- CaCrF6 (#148): r2SCAN+U shear modulus of elasticity 16.1 GPa, Young's modulus 33.5 GPa, Poisson's ratio ν 0.04, density 2.99 g cm⁻³, bulk modulus of elasticity 9.3 GPa, universal anisotropy index (5G_V/G_R + K_V/K_R − 6) 7.7
- Mg14AlBi (#38): DFT-r2SCAN shear modulus of elasticity 18.6 GPa, Young's modulus 48.6 GPa, Poisson's ratio ν 0.31, density 2.64 g cm⁻³, bulk modulus of elasticity 41.6 GPa, universal anisotropy index (5G_V/G_R + K_V/K_R − 6) 0.14